GGA-PBEsol run on low-cristobalite SiO2(101) (single-silanol coverage: 4.9 nm⁻²), band of the O-H stretch of weakly hydrogen-bonded OH bonded to Si (2 modes per cell) at the reacting site before the step O-HfCl3* + N2H4 → O-HfCl2(NHNH2)* + HCl (earlier: HfCl4 binds at O-H and loses Cl as HCl), computational cell 1.6 nm² in area finished: average length of the stretching bonds = 0.978 Å
r2SCAN+rVV10 run on β-Si3N4(0001) with 6.0 NH2/nm² and 6.0 NH/nm², band of the Si-N stretch of NH2 bonded to Si (mixed with the motion of the slab's own bonds; 6 modes per cell) at the reacting site after the step N-H* + MoF6 → N-MoF5* + HF, computational cell 1.5 nm² in area (remark: other bonds also changed, which the equation doesn't show; the product may have lower forms) finished: average length of the stretching bonds = 1.713 Å, Cartesian spring constant between the bonded atoms along the internuclear axis = 22.0 eV/Å², fraction of the band's vibrational character from the assigned motion = 74 %
r2SCAN+rVV10 run on bare molybdenum (110) substrate, band of the O-C stretch of CH bonded to two C and O (mixed with the C-C stretch of CH3 bonded to C; one mode per cell) at the reacting site after the step AlMe2(OiPr) → AlMe(OiPr)* + Me*, computational cell 1.1 nm² in area (remark: the product may have lower forms) finished: average length of the stretching bonds = 1.462 Å, Cartesian spring constant between the bonded atoms along the internuclear axis = 10.6 eV/Å², fraction of the band's vibrational character from the assigned motion = 46 %
r2SCAN+rVV10 run on Ru(0001), with a quarter layer of O in hcp hollows (2×2), band of the symmetric N-C stretch of CH3 bonded to N (one mode per cell) at the reacting site after the step SiMe3(NMe2) → SiMe3* + NMe2*, 1.0 nm² cell (remark: the product may have lower forms) finished: average length of the stretching bonds = 1.465 Å, Cartesian spring constant between the bonded atoms along the internuclear axis = 18.0 eV/Å²
GGA-PBEsol run on amorphous InGaZnO4 slab bearing 6.9 OH per square nanometer of surface, band of the In-O stretch of O bonded to Al, Ga and In (mixed with the bend of OH bonded to Al and In; one mode per cell) at the reacting site before the step O-H* + O-AlMe2* → (O)2AlMe* + CH4 (earlier: AlMe3 monomer binds at O-H and loses Me as CH4), computational cell 1.2 nm² in area (remark: one small patch, and a learned potential made the glass) finished: average length of the stretching bonds = 2.125 Å
GGA-PBEsol run on bare α-Al2O3(0001), band of the Hf-Cl stretch of Cl bonded to Hf (mixed with the motion of the slab's own bonds; 2 modes per cell) at the reacting site after the step HfCl4 → HfCl3* + Cl*, 1.4 nm² cell (remark: other bonds also changed, which the equation doesn't show; the product may have lower forms) finished: average length of the stretching bonds = 2.313 Å
GGA-PBEsol run on bare iridium (111) substrate, band of the symmetric C-H stretch of CH3 bonded to Ir (one mode per cell) at the reacting site after the step Pt(MeCp)Me3 → Pt(MeCp)Me2* + Me*, computational cell 1.0 nm² in area (remark: other bonds also changed, which the equation doesn't show; the product may have lower forms) finished: average length of the stretching bonds = 1.103 Å
r2SCAN+rVV10 run on bare W(110), band of the antisymmetric W-C stretch of C bonded to O, Ru and three W (one mode per cell) at the reacting site after the step Ru(dmbd)(CO)3 → Ru(dmbd)(CO)2* + CO* (dmbd = 2,3-dimethylbutadiene), 1.1 nm² cell (remark: the product may have lower forms) finished: average length of the stretching bonds = 2.138 Å, Cartesian spring constant between the bonded atoms along the internuclear axis = 6.5 eV/Å², fraction of the band's vibrational character from the assigned motion = 23 %
rev-vdW-DF2 run on Si(100)-(2×1), with one H on each dimer atom, band of the Si-H stretch of SiH bonded to three Si (5 modes per cell) at the reacting site before the step Si-H* + Ir(acac)3 → Si-Ir(acac)2* + Hacac, 1.2 nm² cell finished: average length of the stretching bonds = 1.505 Å
r2SCAN+rVV10 run on hydroxylated (-111) surface of monoclinic HfO2 with 2.3 terminal OH/nm² and 2.3 bridging OH/nm², band of the antisymmetric Ti-Cl stretch of Cl bonded to Hf and Ti (mixed with the antisymmetric Hf-O stretch of OH bonded to two Hf; one mode per cell) at the reacting site after the step O-H* + TiCl4 → O-TiCl3* + HCl, computational cell 1.3 nm² in area (remark: the product may have lower forms) finished: average length of the stretching bonds = 2.332 Å, Cartesian spring constant between the bonded atoms along the internuclear axis = 7.7 eV/Å²
GGA-PBEsol run on La2O3(0001) (hexagonal, hydroxylated, 10.0 OH/nm²), band of the symmetric Si-C stretch of CH3 bonded to Si (one mode per cell) at the reacting site after the step O-H* + SiMe3(NMe2) → O-SiMe3* + HNMe2, computational cell 1.2 nm² in area (remark: one of several forms of this termination; the product may have lower forms) finished: average length of the stretching bonds = 1.884 Å
rev-vdW-DF2 run on bare (-111) surface of monoclinic ZrO2, band of the Mo-Cl stretch of Cl bonded to Mo (one mode per cell) at the reacting site after the step MoO2Cl2 → MoO2Cl* + Cl*, computational cell 1.3 nm² in area (remark: the product may have lower forms) finished: average length of the stretching bonds = 2.261 Å